DFT results

Crystal & Symmetry & Theory & B_0 [GPa] \\
\hline
HfMoMn4Al2 & P4/mmm, No. 123 & DFT-r2SCAN & 98 \\
Th2TiWN6 & R3, No. 146 & DFT-r2SCAN & 186 \\
MoMnGe & Pnma, No. 62 & DFT-r2SCAN & 162 \\
Bi2O2Se & I4/mmm, No. 139 & DFT-r2SCAN & 87 \\
YPtAl & P-6m2, No. 187 & DFT-r2SCAN & 104 \\
Mn2(NH3)(NH2)N & P-1 & r²SCAN+rVV10 & 43 \\
Cu3AsTe4 & I-42m, No. 121 & r²SCAN+rVV10 & 60 \\
Li2NiFe2O5 & P-1 & r²SCAN+U & 149 \\
TaFeSi & Pnma, No. 62 & DFT-r2SCAN & 196 \\
Sr2LuMn2FeO9 & Pnma, No. 62 & r²SCAN+U & 173 \\
Cd2PbAs2 & P-3m1 & r²SCAN+rVV10 & 59 \\
Na10Ni7Al12O36 & C2, No. 5 & DFT-r2SCAN & 97 \\
Ca6GaGeN2 & Fm-3m, No. 225 & DFT-PBEsol & 57 \\
Li3YMn2Zr2N6 & Pc, No. 7 & DFT-r2SCAN & 145 \\
Ba2NiThO6 & C2/m & DFT-r2SCAN & 112 \\
Fe11O16 & P2/m & r²SCAN+U & 151 \\